compound & space group & functional & result \\
\hline
yttrium tin carbide Y$_3$SnC & Pm$\bar{3}$m & r²SCAN & net magnetic moment μ 0.00 μB/atom \\
Ge_(1−x)Si_x (x = 40%) doped with 10^18.6 cm⁻³ Ga and grown at 900 °C & - & VASP (PBEsol with hybrid band edges) & log10 of the free hole concentration p in cm⁻³ 18.60; supersaturation in energy terms -0.761 eV \\